Computed values

We ran PBEsol on Mg<sub>3</sub>O<sub>2</sub>Se [Cc] and found that its hole mass (harmonic mean over directions) is 1.958 m_e and its highest zone-centre vibration of the computed cell is 540.5 cm⁻¹. When Mg4Te3O [P-43m] is calculated with OFR2, the hole mass (harmonic mean over directions) is 0.546 m_e. When Na2HgBr3Cl [Cm] is calculated with PBEsol (remark: doubtful), the hole mass (harmonic mean over directions) is 1.110 m_e. We ran PBEsol+D3(BJ) on BaCaBiSbO<sub>6</sub> [R3] (remark: doubtful) and found that its hole mass (harmonic mean over directions) is 1.407 m_e. When MgH2CdO2Cl2 [P3m1] is calculated with r²SCAN+D4, the hole mass (harmonic mean over directions) is 1.235 m_e. When Al<sub>5</sub>P<sub>2</sub>AsSb<sub>2</sub> [R3m] is calculated with PBEsol (remark: doubtful: the gap is so narrow that the bands may be inverted), the hole mass (harmonic mean over directions) is 0.272 m_e. When BaInSb [P3m1] is calculated with LDA, the hole mass (harmonic mean over directions) is 0.182 m_e. We ran PBEsol on LiAgCl<sub>2</sub> [P-4m2] and found that its hole mass (harmonic mean over directions) is 1.558 m_e, its shear modulus (Hill average) is 4.82 GPa, its Young's modulus (Hill average) is 13.72 GPa, its elastic constant C11 is 36.85 GPa and its elastic constant C12 is 24.24 GPa. We ran r2SCAN on Cs<sub>2</sub>MgCdAs<sub>2</sub> [P-4m2] and found that its hole mass (harmonic mean over directions) is 0.552 m_e. When LiAg<sub>3</sub>TiSe<sub>4</sub> [P-43m] is calculated with PBEsol, the hole mass (harmonic mean over directions) is 0.543 m_e, the shear modulus (Hill average) is 12.91 GPa, the Young's modulus (Hill average) is 34.51 GPa, the elastic constant C11 is 59.76 GPa and the elastic constant C12 is 22.85 GPa. When Sn<sub>3</sub>AsO<sub>4</sub>F<sub>3</sub> [R3] is calculated with r²SCAN+rVV10, the hole mass (harmonic mean over directions) is 3.168 m_e. We ran r²SCAN+D3(BJ)-ATM on BaSrTa<sub>2</sub>N<sub>2</sub>O<sub>4</sub> [I4mm] and found that its hole mass (harmonic mean over directions) is 0.515 m_e and its highest zone-centre vibration of the computed cell is 943.0 cm⁻¹. We ran r2SCAN on GeAl<sub>2</sub>O<sub>4</sub> [Ama2] and found that its hole mass (harmonic mean over directions) is 2.288 m_e and its highest zone-centre vibration of the computed cell is 1022 cm⁻¹. We ran PBEsol on BeCu<sub>2</sub>GeS<sub>4</sub> [I-42m] and found that its hole mass (harmonic mean over directions) is 0.313 m_e. We ran MS0 on SrPb<sub>2</sub>Te<sub>3</sub> [P-3m1] and found that its hole mass (harmonic mean over directions) is 0.249 m_e. When Hf<sub>2</sub>SnTiO<sub>8</sub> [Cmm2] is calculated with MVS, the hole mass (harmonic mean over directions) is 1.844 m_e.